DFT results

Li2ZnGa (No. 216) was studied in DFT (r2SCAN), where its minimum ħω_p over polarizations equals 7.39 eV, its total solar absorptance of a smooth, flat surface equals 27 %, its quasi-static Q_LSPR (−ε_1/ε_2) at 800 nm equals 5.59, its reflectivity at 800 nm equals 92 %, its visible light transmittance of a film 10 nm thick equals 83 % and its polarization contrast in reflectance at 800 nm equals 0 points.
KBi (Pmma) was studied in DFT (r2SCAN), where its minimum ħω_p over polarizations equals 1.90 eV, its total solar absorptance of a smooth, flat surface equals 49 %, its quasi-static Q_LSPR (−ε_1/ε_2) at 1550 nm equals 0.00, its reflectivity at 1550 nm equals 35 %, its polarization contrast in reflectance at 1550 nm equals 54 points and its intermediate-to-maximum principal plasma frequency ratio equals 0.47.
Cu3MgS8 (No. 12) was studied in DFT (r2SCAN), where its minimum ħω_p over polarizations equals 3.28 eV, its total solar absorptance of a smooth, flat surface equals 56 %, its quasi-static Q_LSPR (−ε_1/ε_2) at 633 nm equals 0.00, its reflectivity at 633 nm equals 11 %, its visible light transmittance of a film 10 nm thick equals 86 % and its polarization contrast in reflectance at 633 nm equals 11 points.
Nb2CSb (No. 194) (wavelength: 633, thickness: 10) was studied in DFT (r2SCAN), where its minimum ħω_p over polarizations equals 4.40 eV, its reflectivity at 633 nm equals 55 %, its quasi-static Q_LSPR (−ε_1/ε_2) at 633 nm equals 0.07, its lightness index L* equals 79, its CIELAB a* equals 0.00 and its CIE 1976 colour parameter b* equals 5.
Within DFT (PBEsol), Mg3Ge (No. 225) (wavelength: 250, thickness: 10) is found to have a minimum ħω_p over polarizations of 7.18 eV, a reflectivity at 250 nm of 87 %, a quasi-static Q_LSPR (−ε_1/ε_2) at 250 nm of 4.87, a lightness index L* of 91, a CIELAB a* of -3 and a CIE 1976 colour parameter b* of -3.
Mg2NiPd (Fm-3m) (wavelength: 633, thickness: 10) was studied in DFT (PBEsol), where its minimum ħω_p over polarizations equals 6.62 eV, its reflectivity at 633 nm equals 66 %, its quasi-static Q_LSPR (−ε_1/ε_2) at 633 nm equals 0.73, its lightness index L* equals 82, its CIELAB a* equals 6 and its CIE 1976 colour parameter b* equals 3.
Sr2CaNiSi (No. 187) (wavelength: 633, thickness: 10) was studied in DFT (PBEsol), where its minimum ħω_p over polarizations equals 0.92 eV, its intermediate-to-maximum principal plasma frequency ratio equals 1, its reflectivity at 633 nm equals 60 %, its quasi-static Q_LSPR (−ε_1/ε_2) at 633 nm equals 0.95, its lightness index L* equals 80 and its CIELAB a* equals 1.
SrCaPd2P2 (No. 187) was studied in DFT (r2SCAN), where its minimum ħω_p over polarizations equals 2.03 eV, its total solar absorptance of a smooth, flat surface equals 49 %, its quasi-static Q_LSPR (−ε_1/ε_2) at 800 nm equals 1.63, its reflectivity at 800 nm equals 62 %, its visible light transmittance of a film 10 nm thick equals 55 % and its polarization contrast in reflectance at 800 nm equals 62 points.
Within DFT (r2SCAN), KMo6S8 (No. 148) (wavelength: 633, thickness: 10) is found to have a minimum ħω_p over polarizations of 1.41 eV, an intermediate-to-maximum principal plasma frequency ratio of 1, a reflectivity at 633 nm of 38 %, a quasi-static Q_LSPR (−ε_1/ε_2) at 633 nm of 0.00, a lightness index L* of 70 and a CIELAB a* of -2.
Ca3Cu2O4Cl2 (I4/mmm) was studied in DFT (r2SCAN), where its minimum ħω_p over polarizations equals 0.05 eV, its total solar absorptance of a smooth, flat surface equals 68 %, its quasi-static Q_LSPR (−ε_1/ε_2) at 633 nm equals 0.00, its reflectivity at 633 nm equals 17 % and its visible light transmittance of a film 10 nm thick equals 91 %.
SrYS2 (R-3m) (wavelength: 633, thickness: 10) was studied in DFT (PBEsol), where its minimum ħω_p over polarizations equals 4.09 eV, its intermediate-to-maximum principal plasma frequency ratio equals 1, its energy width ΔE of the transparent range above the lowest plasmon resonance equals 1.33 eV, its reflectivity at 633 nm equals 33 %, its quasi-static Q_LSPR (−ε_1/ε_2) at 633 nm equals 0.45 and its lightness index L* equals 35.
Within DFT (PBE), Mg6PdAl2 (No. 189) (wavelength: 532, thickness: 10) is found to have a minimum ħω_p over polarizations of 4.78 eV, a reflectivity at 532 nm of 84 %, a quasi-static Q_LSPR (−ε_1/ε_2) at 532 nm of 2.01, a lightness index L* of 93, a CIELAB a* of -1 and a CIE 1976 colour parameter b* of 0.00.
Within DFT (PBEsol), yttrium barium copper oxide (No. 47) (wavelength: 633, thickness: 10) is found to have a minimum ħω_p over polarizations of 0.86 eV, an intermediate-to-maximum principal plasma frequency ratio of 0.76, a reflectivity at 633 nm of 25 %, a quasi-static Q_LSPR (−ε_1/ε_2) at 633 nm of 0.00, a lightness index L* of 55 and a CIELAB a* of 3.
Within DFT (r2SCAN), In2SeS (R-3m) is found to have a minimum ħω_p over polarizations of 6.25 eV, a total solar absorptance of a smooth, flat surface of 37 % and a quasi-static Q_LSPR (−ε_1/ε_2) at 633 nm of 0.00.
Within DFT (r2SCAN), CuAu-type NaBi is found to have a minimum ħω_p over polarizations of 3.24 eV, a total solar absorptance of a smooth, flat surface of 26 %, a quasi-static Q_LSPR (−ε_1/ε_2) at 1550 nm of 7.14, a reflectivity at 1550 nm of 94 %, a polarization contrast in reflectance at 1550 nm of 11 points and an intermediate-to-maximum principal plasma frequency ratio of 1.
Within DFT (PBEsol), RhPdSi (No. 216) (wavelength: 633, thickness: 10) is found to have a minimum ħω_p over polarizations of 6.34 eV, a reflectivity at 633 nm of 58 %, a quasi-static Q_LSPR (−ε_1/ε_2) at 633 nm of 0.22, a lightness index L* of 81, a CIELAB a* of -4 and a CIE 1976 colour parameter b* of 13.